[transition-state theory on HSE06-D3(BJ)//r2SCAN+rVV10] amorphous SiO2 with 4.1 OH per nm², MoCl5 adsorbed on a full inhibitor layer of 2,2,6,6-tetramethyl-3,5-heptanedione (enol) (bound by Hthd + OH* → C11H19O2* + H2O; 1.4 per nm²), less one molecule per cell,, 1.45 nm² cell (remark: not checked against measurements; one patch of a glass that a learned potential made; the slab has a lower form; with estimated vibrations): activation energy for molecular desorption from the Arrhenius equation at 400 °C = 1.24 eV, log10 of the rate constant for non-dissociative desorption in s⁻¹ at 250 °C = 5.6, log10 of the rate constant for non-dissociative desorption in s⁻¹ at 400 °C = 8.3, log10 of the rate constant for non-dissociative desorption in s⁻¹ at 550 °C = 10.0
[transition-state theory on r2SCAN+rVV10] Cu₂O(100) with 5.6 bridging OH per 100 Å² (model for the native oxide on copper), MoCl5 adsorbed, 1.43 nm² cell (remark: not checked against measurements; an electron probably moves on adsorption; includes a rearrangement of the surface): activation energy for molecular desorption from the Arrhenius equation at 250 °C = 2.78 eV, log10 of the frequency factor for molecular desorption in s⁻¹ at 250 °C = 17.5, log10 of the rate constant for non-dissociative desorption in s⁻¹ at 150 °C = -15.6, log10 of the rate constant for non-dissociative desorption in s⁻¹ at 250 °C = -9.3, log10 of the rate constant for non-dissociative desorption in s⁻¹ at 350 °C = -5.0, log10 of the rate constant for non-dissociative desorption in s⁻¹ at 450 °C = -1.9
[transition-state theory on rev-vdW-DF2//r2SCAN+rVV10] non-crystalline HfO₂ with 6.7 surface OH groups per square nanometer, (cyclopentadienyl)tris(dimethylamido)zirconium adsorbed, 1.19 nm² cell (remark: not checked against measurements; includes a rearrangement of the surface; one patch of a glass that a learned potential made): activation energy for molecular desorption from the Arrhenius equation at 250 °C = 1.33 eV, log10 of the rate constant for non-dissociative desorption in s⁻¹ at 150 °C = 6.6, log10 of the rate constant for non-dissociative desorption in s⁻¹ at 250 °C = 9.6, log10 of the rate constant for non-dissociative desorption in s⁻¹ at 350 °C = 11.6, log10 of the rate constant for non-dissociative desorption in s⁻¹ at 450 °C = 13.1
[transition-state theory on HSE06-D3(BJ)//r2SCAN+rVV10] amorphous Si₂N₂O surface model with NH₂, OH and NH groups at respective areal densities of 1.7, 3.4 and 3.4 nm⁻², tricarbonyl(trimethylenemethane)ruthenium adsorbed on a full inhibitor layer of (dimethylamino)trimethylsilane (bound by SiMe3(NMe2) + H* → SiC3H9* + C2H7N; 2.5 per nm²), less one molecule per cell,, 1.18 nm² cell (remark: not checked against measurements; one patch of a glass that a learned potential made; the slab has a lower form; with estimated vibrations): activation energy for molecular desorption from the Arrhenius equation at 250 °C = 0.53 eV, log10 of the rate constant for non-dissociative desorption in s⁻¹ at 150 °C = 11.3, log10 of the rate constant for non-dissociative desorption in s⁻¹ at 250 °C = 12.5
[transition-state theory on ωB97M-V//r2SCAN+rVV10] (0001) surface of β-Si₃N₄ with 6.0 OH and 6.0 NH groups per square nanometre, HfCl4 adsorbed, 1.50 nm² cell (remark: not checked against measurements; includes a surface proton's move; the slab has a lower form): activation energy for molecular desorption from the Arrhenius equation at 250 °C = 1.54 eV, log10 of the rate constant for non-dissociative desorption in s⁻¹ at 150 °C = -1.1, log10 of the rate constant for non-dissociative desorption in s⁻¹ at 250 °C = 2.4, log10 of the rate constant for non-dissociative desorption in s⁻¹ at 350 °C = 4.8, log10 of the rate constant for non-dissociative desorption in s⁻¹ at 450 °C = 6.5
[transition-state theory on optB88-vdW//r2SCAN+rVV10] Ru (0001), bare, bis(ethylcyclopentadienyl)ruthenium adsorbed on a full inhibitor layer of trimethoxy(propyl)silane (bound by Si(nPr)(OMe)3 → SiC6H15O3* + ½ H2; 1.9 per nm²), 1.57 nm² cell (remark: not checked against measurements; with estimated vibrations): activation energy for molecular desorption from the Arrhenius equation at 250 °C = 0.97 eV, log10 of the rate constant for non-dissociative desorption in s⁻¹ at 150 °C = 6.7, log10 of the rate constant for non-dissociative desorption in s⁻¹ at 250 °C = 8.9, log10 of the rate constant for non-dissociative desorption in s⁻¹ at 350 °C = 10.4
[transition-state theory on optB88-vdW//r2SCAN+rVV10] W (110), bare, HfI4 adsorbed on a full inhibitor layer of (dimethylamino)trimethylsilane (bound by SiMe3(NMe2) → SiC5H14N* + ½ H2; 2.0 per nm²), less one molecule per cell,, 1.48 nm² cell (remark: not checked against measurements; with estimated vibrations): activation energy for molecular desorption from the Arrhenius equation at 250 °C = 4.08 eV, log10 of the rate constant for non-dissociative desorption in s⁻¹ at 150 °C = -29.8, log10 of the rate constant for non-dissociative desorption in s⁻¹ at 250 °C = -20.5, log10 of the rate constant for non-dissociative desorption in s⁻¹ at 350 °C = -14.2
[transition-state theory on optB88-vdW//r2SCAN+rVV10] non-crystalline Al₂O₃ with 7.2 surface OH groups per square nanometer, bis(tert-butylimido)bis(dimethylamido)molybdenum adsorbed on a full inhibitor layer of butylphosphonic acid (bound by BuPO3H2 + OH* → PC4H10O3* + H2O; 5.4 per nm²), less one molecule per cell,, 1.11 nm² cell (remark: not checked against measurements; crowded by its periodic images; one patch of a glass that a learned potential made; the reference layer relaxed to a lower form; the slab has a lower form; with estimated vibrations): activation energy for molecular desorption from the Arrhenius equation at 250 °C = 1.17 eV, log10 of the rate constant for non-dissociative desorption in s⁻¹ at 150 °C = 5.8, log10 of the rate constant for non-dissociative desorption in s⁻¹ at 250 °C = 8.5, log10 of the rate constant for non-dissociative desorption in s⁻¹ at 350 °C = 10.3
[transition-state theory on optB88-vdW//r2SCAN+rVV10] Mo (110), bare, tetrakis(dimethylamido)molybdenum adsorbed on a full inhibitor layer of acetic acid (bound by AcOH → C2H3O* + O* + ½ H2; 3.9 per nm²), less one molecule per cell,, 1.54 nm² cell (remark: not checked against measurements; each molecule is taken to wait as the bound ion; its electronic state is in doubt; the adsorbed precursor is ionized, so this holds only at about one per cell; with estimated vibrations): activation energy for molecular desorption from the Arrhenius equation at 250 °C = 1.65 eV, log10 of the rate constant for non-dissociative desorption in s⁻¹ at 150 °C = -1.1, log10 of the rate constant for non-dissociative desorption in s⁻¹ at 250 °C = 2.7, log10 of the rate constant for non-dissociative desorption in s⁻¹ at 350 °C = 5.3
[transition-state theory on optB88-vdW//r2SCAN+rVV10] monoclinic ZrO₂(1̄11), hydroxylated (4.5 bridging OH per nm²), bis(ethylcyclopentadienyl)ruthenium adsorbed on a full inhibitor layer of (dimethylamino)trimethylsilane (bound by SiMe3(NMe2) + H* → SiC3H9* + C2H7N; 3.0 per nm²), less one molecule per cell,, 1.33 nm² cell (remark: not checked against measurements; with estimated vibrations): activation energy for molecular desorption from the Arrhenius equation at 250 °C = 1.09 eV, log10 of the rate constant for non-dissociative desorption in s⁻¹ at 150 °C = 5.3, log10 of the rate constant for non-dissociative desorption in s⁻¹ at 250 °C = 7.8, log10 of the rate constant for non-dissociative desorption in s⁻¹ at 350 °C = 9.4
[transition-state theory on r2SCAN+rVV10] non-crystalline InGaZnO₄ with 6.9 surface OH groups per square nanometer, Mo(CO)6 adsorbed, 1.16 nm² cell (remark: not checked against measurements; one patch of a glass that a learned potential made; the slab has a lower form): activation energy for molecular desorption from the Arrhenius equation at 250 °C = 0.64 eV, log10 of the frequency factor for molecular desorption in s⁻¹ at 250 °C = 17.0, log10 of the rate constant for non-dissociative desorption in s⁻¹ at 150 °C = 9.3, log10 of the rate constant for non-dissociative desorption in s⁻¹ at 250 °C = 10.8, log10 of the rate constant for non-dissociative desorption in s⁻¹ at 350 °C = 11.8, log10 of the rate constant for non-dissociative desorption in s⁻¹ at 450 °C = 12.5
[transition-state theory on optB88-vdW//r2SCAN+rVV10] bare Cu(111), C6H6 adsorbed, 0.88 nm² cell (remark: not checked against measurements): activation energy for molecular desorption from the Arrhenius equation at 250 °C = 0.54 eV, log10 of the rate constant for non-dissociative desorption in s⁻¹ at 150 °C = 8.4, log10 of the rate constant for non-dissociative desorption in s⁻¹ at 250 °C = 9.7, log10 of the rate constant for non-dissociative desorption in s⁻¹ at 350 °C = 10.5, log10 of the rate constant for non-dissociative desorption in s⁻¹ at 450 °C = 11.1